Compound & Symmetry & Case & Theory & Result \\
\hline
rhombohedral ordered Mg0.5Zn0.5WO3 & R3, No. 146 & - & DFT (PBEsol) & ρ 8.716 g/cm³; average nearest-neighbor distance 1.989 Å; a-axis length 4.874 Å; length of lattice vector c 15.38 Å; ⟨dNN⟩ (W site, 6-fold coordination) 2.039 Å \\
monoclinic Al3ScO6 & Cm, No. 8 & - & DFT (PBE) & ρ 3.711 g/cm³; average nearest-neighbor distance 1.877 Å; a-axis length 10.93 Å; b 2.960 Å; length of lattice vector c 6.385 Å; β angle of the conventional unit cell 105.9 degrees \\
monoclinic PtSnS4 & C2/m, No. 12 & - & PBE+D3(BJ) & ρ 5.973 g/cm³; average nearest-neighbor distance 2.429 Å; a-axis length 12.48 Å; b 3.618 Å; length of lattice vector c 6.263 Å; β angle of the conventional unit cell 119.7 degrees \\
monoclinic NbTaO5 & C2/m, No. 12 & C2/m-type order, 100% pairs of dissimilar atoms & DFT (r2SCAN) & ρ 4.842 g/cm³; average nearest-neighbor distance 1.864 Å; a-axis length 8.644 Å; b 6.807 Å; length of lattice vector c 8.374 Å; β angle of the conventional unit cell 99.90 degrees \\
trigonal Ga2InPSb2 & P3m1, No. 156 & - & DFT (PBEsol) & ρ 5.311 g/cm³; average nearest-neighbor distance 2.543 Å; a-axis length 4.256 Å; length of lattice vector c 10.54 Å; ⟨dNN⟩ (Sb site, 4-fold coordination) 2.691 Å \\
orthorhombic SnCaRb2IBr5 & Pmmm, No. 47 & - & DFT (PBEsol) & ρ 3.703 g/cm³; average nearest-neighbor distance 3.088 Å; a-axis length 5.676 Å; b 5.936 Å; length of lattice vector c 11.40 Å; ⟨dNN⟩ (Ca site, 6-fold coordination) 2.876 Å \\
trigonal Ni7RuSi4 & P-3m1, No. 164 & - & DFT (PBE) & ρ 7.645 g/cm³; average nearest-neighbor distance 2.344 Å; a-axis length 3.921 Å; length of lattice vector c 10.18 Å; ⟨dNN⟩ (Ru site, 14-fold coordination) 2.634 Å \\
tetragonal Hf3SrBa2O9 & P4/mmm, No. 123 & - & DFT (PBE) & ρ 7.897 g/cm³; average nearest-neighbor distance 2.255 Å; a-axis length 4.180 Å; average distance from the Hf site to its first coordination shell 2.088 Å \\
hexagonal SbB2As3 & P-6m2, No. 187 & - & PBE+D3(BJ) & ρ 4.907 g/cm³; average nearest-neighbor distance 2.201 Å; a-axis length 3.442 Å; length of lattice vector c 24.29 Å; average distance from the Sb site to its first coordination shell 2.627 Å \\
hexagonal CuMg3S4 & P-6m2, No. 187 & - & DFT (PBEsol) & ρ 2.760 g/cm³; average nearest-neighbor distance 2.444 Å; a-axis length 4.232 Å; length of lattice vector c 10.26 Å; ⟨dNN⟩ (Cu site, 5-fold coordination) 2.451 Å \\
Nb4BCO2 & P-3m1 & - & DFT (PBEsol) & ρ 7.754 g/cm³; average nearest-neighbor distance 2.202 Å; a-axis length 3.137 Å; length of lattice vector c 10.71 Å; ⟨dNN⟩ (O site, 6-fold coordination) 2.359 Å \\
2H-Si0.5Ge0.5 & - & - & DFT (PBEsol) & ρ 3.943 g/cm³; average nearest-neighbor distance 2.393 Å; a-axis length 3.900 Å; length of lattice vector c 6.439 Å; closest interatomic contact involving silicon 2.393 Å \\